Computed values

DFT-HSE06 run on GaLiAs4 in F222 finished: calculated direct band gap = 2.04 eV
DFT-r2SCAN run on LiAlC in F-43m finished: calculated direct band gap = 3.86 eV
DFT-HSE06 run on InCsTe2 in I-42d finished: calculated direct band gap = 1.83 eV
DFT-r2SCAN run on zincblende BeS in F-43m finished: calculated direct band gap = 6.24 eV
r²SCAN+D4 run on Li13I17 in Fmm2 finished: calculated direct band gap = 2.21 eV
DFT-HSE06 run on Ba5Co2N4 in P4/ncc finished: calculated direct band gap = 0.95 eV
DFT-r2SCAN run on Be3WN4 in Pmn21 finished: calculated direct band gap = 3.67 eV, calculated E_g (with SOC) = 3.31 eV
DFT-HSE06 run on HfSnSe3 in Pnma finished: calculated direct band gap = 1.35 eV
DFT-HSE06 run on Au2RbPO4 in I-42d finished: calculated direct band gap = 4.59 eV
r²SCAN+U run on P2-NaCoO2 in P63/mmc finished: calculated direct band gap = 2.82 eV
DFT-r2SCAN run on CaAs2O6 in C2/c finished: calculated direct band gap = 3.98 eV
HSE06+D3 run on SnBaSeS2 in Pnma finished: calculated direct band gap = 1.69 eV, calculated E_g (with SOC) = 1.46 eV, density = 5.46 g/cm3, energy above the convex hull of competing phases = 1 meV/atom